Q: What does r²SCAN with semicore states give for a Ga atom (bonded to 5 O at 1.87 to 2.07 Å) in amorphous multicomponent oxide with In, Ga and Zn cations in a mole ratio of 1:4:1 (defect-free, quenched sample 4) (remark: such values missed their lab check; a learned potential made the glass)?
A: The quadrupole coupling C_Q of ⁷¹Ga is -19.9 MHz.

Q: What does r²SCAN with semicore states give for a Ga atom (bonded to 4 O at 1.81 to 1.89 Å) in a-GaZnO (Ga:Zn = 2:1) (defect-free, quenched sample 7) (remark: such values missed their lab check; a learned potential made the glass)?
A: The quadrupole coupling C_Q of ⁷¹Ga is 25.2 MHz.

Q: What does DFT-r2SCAN give for a Ga atom (bonded to 5 O; 3.84 Å from the defect) at interstitial H (charge -1; as H on metal; nearest metals Ga at 1.5 Å, Ga at 2.3 Å, Ga at 2.9 Å, Ga at 3.3 Å and In at 3.4 Å) in a-InGaO (In:Ga = 1:5) (remark: such values missed their lab check; a learned potential made the glass; usually not the lowest form at this charge)?
A: The quadrupole coupling C_Q of ⁷¹Ga is 17.2 MHz and the field-gradient asymmetry η is 0.81.

Task: estimate the r²SCAN with semicore states result for a Ga atom (bonded to 4 O at 1.83 to 1.88 Å) (the lower in coupling of 2 such) in amorphous Ga2O3 (defect-free, quenched sample 5) (remark: such values missed their lab check; a learned potential made the glass).
Answer: quadrupole coupling C_Q of ⁷¹Ga 11.2 MHz

Q: What does DFT-r2SCAN give for a Ga atom (with a share of the trapped electrons; neighbours O at 1.83, 1.88 and 1.93 Å; nearest metal Ga at 2.45 Å; 1.48 Å from the defect) at an O vacancy with one H 2.1 Å away (charge -1; as H on metal; the missing O was bonded to 3 Ga; the metals nearest to the vacant site are Ga at 1.5 Å, Ga at 1.6 Å, Ga at 2.1 Å, Ga at 3.2 Å and Zn at 3.3 Å) in a-GaZnO (Ga:Zn = 5:1) (remark: such values missed their lab check; a learned potential made the glass; metals trap two of the electrons)?
A: The quadrupole coupling C_Q of ⁷¹Ga is 19.5 MHz and the field-gradient asymmetry η is 0.47.

Q: What does DFT-r2SCAN give for a Ga atom (bonded to 4 O; 3.28 Å from the defect) at an O vacancy (charge 0; the missing O was bonded to 1 In and 2 Ga; nearest metals Ga at 1.5 Å, In at 1.9 Å, Ga at 2.4 Å, Ga at 3.3 Å and Ga at 3.7 Å) in amorphous In-Ga-Zn oxide (In:Ga:Zn = 2:3:1) (remark: such values missed their lab check; a learned potential made the glass)?
A: The quadrupole coupling C_Q of ⁷¹Ga is 30.1 MHz and the field-gradient asymmetry η is 0.54.

Q: What does r²SCAN with semicore states give for a Ga atom (bonded to 5 O at 1.85 to 2.11 Å) (the higher in coupling of 2 such) in a-InGaO (In:Ga = 1:2) (defect-free, quenched sample 3) (remark: such values missed their lab check; a learned potential made the glass)?
A: The quadrupole coupling C_Q of ⁷¹Ga is 26.9 MHz.

Q: What does LAK on r²SCAN geometries give for a Ga atom (bonded to 4 O; 3.26 Å from the defect) at an O vacancy holding two H (charge 0; as two H on metals; the missing O was bonded to 2 In, 1 Ga and 1 Zn; nearest metals Zn at 1.7 Å, Ga at 2.0 Å, In at 2.8 Å, In at 2.8 Å and In at 3.2 Å) in amorphous In-Ga-Zn oxide (In:Ga:Zn = 3:2:1) (remark: such values missed their lab check; a learned potential made the glass; includes a lasting rearrangement of the glass)?
A: The quadrupole coupling C_Q of ⁷¹Ga is -19.3 MHz.